DFT results

When the reaction O-H* + HfCl4 → O-HfCl3* + HCl at a full inhibitor layer of 1,3-dimethylimidazol-2-ylidene (bound by IMe + H* → C5H9N2*; 0.7 per nm²) on amorphous SiO₂ with 4.1 OH/nm² (1.45 nm² periodic slab, gas held at 10 Pa) is calculated with transition-state theory on r2SCAN+rVV10 (remark: not checked against measurements; one patch of a glass that a learned potential made; the slab has a lower form; with estimated vibrations), the log10 of the net rate per site in s⁻¹, ignoring competing reactions (150 °C) is 3.2, the log10 of the net rate per site in s⁻¹, ignoring competing reactions (250 °C) is 4.1 and the log10 of the net rate per site in s⁻¹, ignoring competing reactions (350 °C) is 4.1.

When the reaction [C6H17N2Si]* + Ru(PhEt)(Et-chd) → [C6H17N2Si]Ru(PhEt)* + Et-chd (Ru(PhEt)(Et-chd) = (1-ethyl-1,4-cyclohexadiene)(ethylbenzene)ruthenium) at a full inhibitor layer of bis(dimethylamino)dimethylsilane (bound by SiMe2(NMe2)2 → SiC6H17N2* + ½ H2; 1.9 per nm²) on clean ruthenium (0001) surface (1.57 nm² periodic slab, gas held at 10 Pa) is calculated with transition-state theory on optB88-vdW//r2SCAN+rVV10 (remark: not checked against measurements; from a constrained structure, not a true saddle; the separated products may be too high; with estimated vibrations), the log10 of the net rate per site in s⁻¹, ignoring competing reactions (150 °C) is -22.6, the log10 of the net rate per site in s⁻¹, ignoring competing reactions (250 °C) is -18.4 and the log10 of the net rate per site in s⁻¹, ignoring competing reactions (350 °C) is -15.4.

When the reaction Ge2H6 → Ge2H5* + H* (with the H going to the surface's N, opening one of the surface's Si-N bonds) on non-crystalline Si₃N₄ with 4.3 surface NH₂ and 4.3 surface NH per square nanometer (1.16 nm² periodic slab, gas held at 10 Pa) is calculated with transition-state theory on ωB97M-V//r2SCAN+rVV10 (remark: r2SCAN+rVV10 missed its lab check on sticking probabilities; its edge-sharing tetrahedra may be unusually reactive; one patch of a glass that a learned potential made; the product can fall back, so it assumes a further step that takes 1 s; the slab has a lower form; with estimated vibrations), the log10 of the net rate per site in s⁻¹, ignoring competing reactions (150 °C) is -12.5, the log10 of the net rate per site in s⁻¹, ignoring competing reactions (250 °C) is -12.5, the log10 of the net rate per site in s⁻¹, ignoring competing reactions (350 °C) is -12.5 and the log10 of the net rate per site in s⁻¹, ignoring competing reactions (450 °C) is -12.5.

We ran transition-state theory on r2SCAN+rVV10 on the reaction MoOCl4 → MoOCl3* + Cl* at a full inhibitor layer of butylphosphonic acid (bound by BuPO3H2 → PC4H10O3* + ½ H2; 5.4 per nm²) on clean tungsten (110) surface (1.48 nm² periodic slab, gas held at 10 Pa) (remark: not checked against measurements; each molecule is taken to wait as the bound ion; from a constrained structure, not a true saddle; includes a rearrangement of the surface; the adsorbed precursor is ionized, so this holds only at about one per cell; the inhibitors move aside, over an unknown barrier; the product can fall back, so it assumes a further step that takes 1 s; the top may be a constrained point on the way into the layer; with estimated vibrations) and found that its log10 of the net rate per site in s⁻¹, ignoring competing reactions (250 °C) is -12.0, its log10 of the net rate per site in s⁻¹, ignoring competing reactions (400 °C) is -9.6 and its log10 of the net rate per site in s⁻¹, ignoring competing reactions (550 °C) is -8.1.